palladium boride Pd2B (Pnnm, #58), -3.6% (100) biaxial strain, out-of-plane dimension fixed; r2SCAN; mean NN distance: 2.068 Å; minimum first-shell coordination distance d_min of Pd: 2.068 Å; first-shell Pd bond distance (max.): 2.082 Å
Sr2Si3Al (P-6m2, #187), constrained to the Sr2Ga3Al lattice; r2SCAN; mean NN distance: 2.801 Å; mean Si-site bond distance (CN = 3): 2.508 Å
calcium lanthanum nickel silicide CaLaNi2Si4 (Amm2, #38), +3% (100) biaxial strain, out-of-plane dimension fixed; r2SCAN; mean NN distance: 2.552 Å; minimum first-shell coordination distance d_min of Si: 2.315 Å; first-shell Si bond distance (max.): 2.472 Å
barium zinc silver silicide BaZn2AgSi (I4mm, #107), constrained to the BaMg2AgSi lattice; r2SCAN; mean NN distance: 2.865 Å; mean Zn-site bond distance (CN = 4): 2.716 Å
scandium gold fluoride ScAuF6 (R-3, #148); PBEsol; mean NN distance: 2.022 Å; mean Sc-site bond distance (CN = 6): 2.010 Å
intermetallic NbRu5 (Cmmm, #65), constrained to the NbNi5 lattice; r2SCAN; mean NN distance: 2.494 Å; mean Ru-site bond distance (CN = 12): 2.531 Å
zirconium indium nitride Zr6In2N (Fm-3m, #225), constrained to the Ti6In2N lattice; PBEsol; mean NN distance: 2.293 Å; average Zr-site bond length (first coordination sphere): 2.113 Å
AuBr (aurous bromide) (I4_1/amd, #141), constrained to the AuCl lattice; r2SCAN; mean NN distance: 2.401 Å; mean Br-site bond distance (CN = 2): 2.401 Å
LuPtGe3 (I4mm), on the lattice of LaPtGe3; r2SCAN; mean NN distance: 2.607 Å; mean Lu-site bond distance (CN = 17): 3.398 Å
A15 Nb3Si, +3% (001) biaxial strain, out-of-plane dimension fixed; r2SCAN; mean NN distance: 2.644 Å; minimum first-shell coordination distance d_min of Si: 2.879 Å; first-shell Si bond distance (max.): 2.924 Å
Au3ZnGa2 (P4/mmm), on the lattice of Ir3ZnGa2; r2SCAN; mean NN distance: 2.603 Å; mean Au-site bond distance (CN = 8): 2.610 Å
scandium barium tantalum oxide ScBa2TaO6 (Amm2, #38), constrained to the ScPb2TaO6 lattice; r2SCAN; mean NN distance: 2.138 Å; mean Ba-site bond distance (CN = 3): 2.776 Å